First-principles data

Mo2RhPt (P3m1) by PBE => calculated band gap 0.0 eV
CaH2O2, 2D sheet, +3% biaxial strain in its plane by HSE06@PBE => ionization potential 6.4 eV